crystal & symmetry & functional & remark & highest optical phonon frequency at Γ [cm⁻¹] \\
\hline
BaGa₂Se₄ & Cccm & r2SCAN+rVV10 & without LO-TO splitting & 291 \\